Simulation summary

W (Im-3m), ruthenium atoms randomly occupying tungsten lattice sites, 3.0 defects per 100 lattice sites
functional: GGA-PBEsol
typical spacing from one ruthenium atom to the closest other ruthenium atom: 5.32 Å
typical interatomic distance from ruthenium to the closest tungsten atom: 2.72 Å
typical spacing from one tungsten atom to the closest other tungsten atom: 2.71 Å